First-principles data

DFT-HSE06 gives indium substituting for hafnium near the interface of amorphous HfO2 on amorphous In2O3 (d = 2.2 Å from interface 1 into a-HfO2, local coordination 6 × O) (remark: one site in one model; a metastable level; involves a charge at which the stack's own anions bond to each other; this method missed its lab check) a (+1/0) charge transition level above the a-In2O3 VBM of 1.90 eV, a thermodynamic transition level (+1/0), energy below the conduction band minimum of amorphous In2O3 of 0.14 eV, a (+1/0) charge transition level above the a-HfO2 VBM of 2.18 eV and a thermodynamic transition level (+1/0), energy below the conduction band minimum of amorphous HfO2 of 3.37 eV.